Formula & Functional & Remark & Result \\
\hline
I-42d CdSiAs2(101) on I-42d AgInS2(101), fit 2 & HSE & this method missed its lab check & valence offset (film less substrate) 0.33 eV; conduction offset (film less substrate) 0.33 eV \\
orthorhombic SrH$_{2}$(001)/orthorhombic perovskite BaTiO$_{3}$(100) & r2SCAN+rVV10 with HSE06 band edges & - & valence offset (film less substrate) 2.43 eV; conduction offset (film less substrate) 3.13 eV \\
tetragonal CuInSe$_{2}$(110)/tetragonal CuGaTe$_{2}$(110) & r2SCAN+rVV10 with dielectric-dependent hybrid r2SCAN band edges & - & valence offset (film less substrate) -0.49 eV \\
orthorhombic SrHfO$_{3}$(010)/cubic GeTe(100) & r2SCAN+rVV10 with HSE06 band edges & - & valence offset (film less substrate) -3.69 eV; conduction offset (film less substrate) 1.77 eV \\
cubic ZnSe(110)/tetragonal AlInP$_{2}$(112) [zincblende (110)], lattice match 2 & r2SCAN+rVV10 with dielectric-dependent hybrid r2SCAN band edges & not checked against measurements & valence offset (film less substrate) -0.43 eV; conduction offset (film less substrate) -0.06 eV \\
PbFCl-type LaSF(001)/monoclinic Ba$_{2}$ZnO$_{3}$(001) & r2SCAN+rVV10 with HSE06 band edges & - & valence offset (film less substrate) 0.69 eV; conduction offset (film less substrate) -1.43 eV \\
I-42d ZnSnAs2(110) on F-43m BeTe(110) & r2SCAN+rVV10 with HSE06 band edges & not checked against measurements & valence offset (film less substrate) 0.41 eV; conduction offset (film less substrate) -1.33 eV \\
hexagonal AlN(11$\bar{2}$0)/rhombohedral KHoS$_{2}$(10$\bar{1}$4) & r2SCAN+rVV10 with HSE06 band edges & 4f levels left out & valence offset (film less substrate) -0.55 eV; conduction offset (film less substrate) 1.92 eV \\